crystal  space group  system  method  remark  result  observed
Mg3Pt2PdGa3  P31m  neutral Ga-on-Pt antisite, 27-atom cell, from the pure elements  HSE06  doubtful: it includes the strain energy of another functional's geometry  E_form 1.9 eV  -
monoclinic Nb4 S2 Se2 Ta1  C2/m  point defect P_S, 1 out of 6  PBEsol  -  substitution energy 0.1 eV  -
tetragonal F6 Ra1 Sr2  I4/mmm  -  rMS-RPBEl  -  calculated maximum gap around the Fermi energy 6.848 eV; calculated occupied-unoccupied gap 6.848 eV  -
karrooite (MgTi2O5)  Cmcm  Ca substituting for Ti, 1 in 12  r²SCAN+rVV10  doubtful: it includes the strain energy of another functional's geometry  substitution energy 6.6 eV  -
monoclinic Mn1 Pt1 Se4  C2/m  -  sX-LDA  not the ground state  largest local magnetic moment (spin contribution) 4.425 μB  -
cubic Bi3 Mg4  I-43d  point defect Ag_Mg, doped with 6.25% silver  LDA  -  average DOS within approximately ±0.4 eV of the Fermi level 0.320 states/eV per atom  -
2H-tin disulfide  P-3m1  -  HSE06@PBE  -  calculated maximum gap around the Fermi energy 2.282 eV; calculated occupied-unoccupied gap 2.282 eV  band gap = 2.2 eV (298 K, direct)
gamma′-trinickel aluminide  -  (311)-oriented surface, 4.2 Å thick layer  PBEsol+SOC  -  specific surface energy 2.6 J m-2  -